{"compound": "MgCdSTe", "space_group": "No. 160", "method": "HISS", "calculated direct gap E_g,dir [eV]": 1.972}
{"compound": "In2TiF6", "space_group": "C2/m", "system": "+3% shear strain between [001] and [010]", "method": "DFT (r2SCAN)", "remark": "doubtful: it relaxed to a cell whose proportions differ from the given one's by over 8%", "static dielectric constant ε_0": 25.9}
{"compound": "La3Au2Zn", "space_group": "No. 123", "method": "TASK", "DOS near E_F (about ±0.4 eV) [states/eV per atom]": 0.656}
{"compound": "Ru2AlSi", "space_group": "Fm-3m", "method": "hybrid DFT (HSE06)", "formation energy per atom [eV/atom]": -0.92}
{"compound": "MoAlGe", "space_group": "No. 153", "system": "lattice fixed to that of MoSiGe", "method": "DFT (r2SCAN)", "mean nearest-neighbour distance [Å]": 2.601, "mean Al-site bond distance (CN = 10) [Å]": 2.667}
{"compound": "LaPtBN", "space_group": "P4/nmm", "method": "hybrid DFT (HSE06)", "remark": "doubtful: it includes the strain energy of another functional's geometry", "formation energy per atom [eV/atom]": -1.21}
{"compound": "RhTeS2", "space_group": "C2/m", "method": "HISS", "remark": "without LO-TO splitting", "top zone-centre optical mode [cm-1]": 386}
{"compound": "MnAlSn", "space_group": "No. 107", "method": "DFT (LDA)", "mean atomic volume [Å^3/atom]": 14.6}
{"compound": "Mg2Ni3As", "space_group": "R-3m", "method": "MACE-MPA-0 (machine-learned potential)", "elastic constant C44 [GPa]": 46.34, "polycrystalline Poisson's ratio ν (Hill average)": 0.294, "polycrystalline longitudinal sound velocity [km/s]": 5.519, "speed of sound (shear waves, polycrystal) [km/s]": 2.982, "θ_D^el [K]": 413.2}
{"compound": "NbMo2", "space_group": "No. 227", "method": "DFT (PBEsol)", "DOS near E_F (about ±0.2 eV) [states/eV per atom]": 1.240, "Hill shear modulus [GPa]": 40.12, "Hill Young's modulus E_H [GPa]": 113.9, "elastic constant C11 [GPa]": 274.1, "elastic constant C12 [GPa]": 218.9, "elastic constant C44 [GPa]": 51.50}
{"compound": "Ba2HfPdO6", "space_group": "No. 225", "method": "DFT (r2SCAN)", "formation energy per atom [eV/atom]": -2.63}
{"compound": "NaLi2Ta3O6", "space_group": "Cm", "method": "DFT (PBEsol)", "speed of sound (shear waves, polycrystal) [km/s]": 3.132, "θ_D^el [K]": 480.5}